Compound & Symmetry & System & Theory & Remark & Result \\
\hline
L21 Co$_2$MnTi & - & constrained to the MnCo$_2$Sn lattice & revTPSS & doubtful & density of states within about 0.2 eV of the Fermi level 0.470 states/eV per atom; mean Fermi velocity 3.362 10⁵ m/s; spin polarisation near the Fermi level 70.15 %; largest spin moment on one atom 3.234 μB \\
MoPdZr$_2$ & P4/mmm, #123 & - & MS-PBEl & - & volume 18.5 Å³ per atom \\
AlGaNbTi & Pmmm, #47 & -2% biaxial strain parallel to (100) & PET-OMat-S (machine-learned potential) & without LO-TO splitting & top optical phonon 325 cm⁻¹ \\
CoPdGe4 & R-3m & -3% biaxial strain in the (0001) plane & HSE06 & - & density of states within about 0.2 eV of the Fermi level 0.240 states/eV per atom; mean in-plane stress, positive in tension -6.785 GPa \\
KLi$_2$NaSe$_2$ & P4mm, #99 & - & LDA & - & volume 21.0 Å³ per atom \\
Ge$_2$Hf$_6$Ni & P$\bar{6}$2m, #189 & uniaxial strain ε = +1% along [0001] & r2SCAN+SOC & - & volume 18.9 Å³ per atom \\
MgN$_2$Ti & I4$_1$/amd, #141 & - & MN15-L & - & calculated smallest direct gap 0.306 eV \\
scheelite-type BaWO4 & I41/a & -2% biaxial strain in the (001) plane & PET-MAD-S 1.6 (machine-learned potential) & - & volume 16.5 Å³ per atom \\
TaAgCu4 & F-43m & - & PET-OMAD-S (machine-learned potential) & - & energy of formation 0.06 eV per atom \\
AgGeHf & P$\bar{6}$m2, #187 & - & rev-vdW-DF2 & - & density of states within about 0.2 eV of the Fermi level 0.619 states/eV per atom \\
ordered NiAl$_{1.5}$In$_{0.5}$ & Pn$\bar{3}$m, #224 & - & HSE06 & - & calculated band gap 0.00 eV \\
Ba2Bi2O7 & Imma & - & r2SCAN & - & lowest optical phonon at the zone centre (negative if imaginary) 43.93 cm⁻¹ \\
Cd$_2$CsKPo$_2$S & Cm, #8 & +3.6% biaxial strain parallel to (001) & r2SCANh & - & calculated smallest direct gap 1.780 eV; energy relative to the unstrained cell 8.865 meV/atom; mean in-plane stress, positive in tension 1.023 GPa \\
ordered Mg$_{0.5}$Zn$_{0.5}$Se & Pmc2$_1$, #26 & - & MS0 & - & mean electron mass 0.18 electron masses \\
CdMg$_3$STe$_3$ & R3m, #160 & - & r2SCAN & - & density 4.007 g/cm³; mean distance to the nearest neighbour 2.624 Å; lattice constant a 8.904 Å; lattice constant c 10.87 Å; mean distance from the Mg site to its 4 nearest neighbours 2.713 Å \\
SiV & P2$_1$3, #198 & - & PBEsol & without LO-TO splitting & top optical phonon 474 cm⁻¹ \\
MoZn$_3$ & Pmm2, #25 & - & r2SCAN & - & volume 14.5 Å³ per atom \\
InMg$_2$Ru & Imm2, #44 & - & HSE06 & - & density of states within about 0.2 eV of the Fermi level 0.171 states/eV per atom; mean Fermi velocity 7.506 10⁵ m/s \\
C$_3$NbTaV$_2$ & R3m, #160 & - & PBEsol & - & density of states within about 0.2 eV of the Fermi level 0.528 states/eV per atom \\
AuPd & P$\bar{6}$m2, #187 & constrained to the PtPd lattice & PBEsol & - & density of states within about 0.2 eV of the Fermi level 0.563 states/eV per atom; mean Fermi velocity 5.847 10⁵ m/s \\
CuIn$_4$Ir & P4/mmm, #123 & - & PBEsol & - & lowest optical phonon at the zone centre (negative if imaginary) 80.41 cm⁻¹; resistivity from phonons at 300 K (in the basal plane) 9.757 μΩ cm; resistivity from phonons at 300 K (along c) 11.23 μΩ cm; electron-phonon coupling constant λ 0.396; electrons' mean free path at 300 K 10.58 nm \\
Al$_3$Rh$_2$Ti & P4/mmm, #123 & - & PET-OMat-S (machine-learned potential) & - & energy of formation -0.84 eV per atom \\
L12 GeNi$_3$ & - & -1.5% biaxial strain parallel to (111) & LDA & - & volume 10.4 Å³ per atom \\
CuF$_6$GaNa$_2$ & C2/m, #12 & - & SevenNet-l3i5 (machine-learned potential) & - & volume 14.7 Å³ per atom \\